Simulation summary

Task: estimate the PET-OMAD-S (machine-learned potential) result for MgCdZnTe3 [R3m].
Answer: K0 40 GPa

Q: What does r2SCAN meta-GGA give for Sc4BiSb3Te4 [I4mm] (on the lattice of Sc4BiSb3Se4)?
A: The ⟨dNN⟩ is 2.851 Å and the average of the 5 shortest interatomic distances from the Te site is 2.809 Å.

Q: What does DFT-LDA give for 4H-SiC (-1.2% (0001) biaxial strain)?
A: The elastic strain energy is 5.799 meV per atom and the direction-averaged in-plane stress σip (positive for tension) is -7.766 GPa.

Q: What does GW (G0W0 from HSE06) give for CdSiP2 [I-42d]?
A: The computed energy band gap is 2.0 eV.
As measured, it has a band gap of 2.2 eV.

Task: estimate the r2SCAN meta-GGA result for CsRbLiBi [P2_1/m].
Answer: maximum zone-centre vibrational frequency of the computational cell 414.9 cm⁻¹

Q: What does LDA (VWN) give for Hf3S [R-3c]?
A: The D(E) averaged from about 0.2 eV below to about 0.2 eV above EF is 0.672 states/eV per atom.

Q: What does DFT (PBEsol) give for Ga2TaNbO8 [Cm]?
A: The atomic volume is 12 Å3/atom.

Task: estimate the PET-OMAD-S (machine-learned potential) result for ferroelectric orthorhombic HfO2 (uniaxial [100] strain of -0.5%).
Answer: elastic strain energy 0.294 meV per atom and stress along the uniaxial loading direction (positive for tension) -1.685 GPa

Task: estimate the EAM (force field) result for hcp Au [P6_3/mmc] (uniaxial [11-20] strain of +0.5%).
Answer: elastic strain energy 0.117 meV per atom and stress along the uniaxial loading direction (positive for tension) 0.436 GPa

Q: What does r2SCAN meta-GGA give for Zn3Ge5 [R-3m]?
A: The computed energy band gap is 0.0 eV.

Q: What does BEEF-vdW give for MgLaY [I4mm] (remark: doubtful: the average over energy may be far from the value at the Fermi level itself, and can even change the other way)?
A: The D(E) averaged from about 0.2 eV below to about 0.2 eV above EF is 1.363 states/eV per atom.

Q: What does DFT-LDA give for Hf2TiS4Se2 [P3m1] (remark: doubtful: it includes the strain energy of another functional's geometry)?
A: The enthalpy of formation is -1.5 eV/atom.

Task: estimate the HISS result for Ga5PAs4 [I-4m2].
Answer: atomic volume 22 Å3/atom

Q: What does r2SCAN-L give for Ti3GaC [Cmcm] (uniaxial [001] strain of -2.4%)?
A: The D(E) averaged from about 0.2 eV below to about 0.2 eV above EF is 0.665 states/eV per atom.

Task: estimate the HSE06 hybrid DFT result for Ga4SiO8 [C2/m].
Answer: computed smallest valence-to-conduction band gap at the same k-point 4.615 eV

Q: What does DFT (PBEsol) give for Sc2PtAg [P4/mmm] (remark: doubtful)?
A: The D(E) averaged from about 0.2 eV below to about 0.2 eV above EF is 0.729 states/eV per atom and the average electron speed at the Fermi level is 5.026 10⁵ m/s.